With PET-OMat-S (machine-learned potential), we obtain for ordered Sc0.5In0.5N (space group Pmmn) an enthalpy of formation of -0.82 eV per atom.

Calculations on TlAlPAs (space group Pm) with PBE yield an enthalpy of formation of -0.15 eV per atom.

With PBEsol, we obtain for BaMn2P2 (space group I4/mmm) an enthalpy of formation of -0.82 eV per atom.

With PET-MAD-S 1.6 (machine-learned potential), we obtain for TaMoCN (space group P3m1) an enthalpy of formation of -0.49 eV per atom.

With r²SCAN, we obtain for Sn2SiGeO8 (space group Immm) (remark: doubtful: it includes the strain energy of another functional's geometry) an enthalpy of formation of -2.06 eV per atom.

Calculations on In5P2AsSb2 (space group R3m) with MACE-MPA-0+D3(BJ) (machine-learned potential) yield an enthalpy of formation of -0.08 eV per atom.

With PET-OMat-S (machine-learned potential), we obtain for In2GaAlS6 (space group R3) an enthalpy of formation of -0.63 eV per atom.

Calculations on NbSTe (space group R3m) with PBE+D3(BJ) yield an enthalpy of formation of -0.81 eV per atom.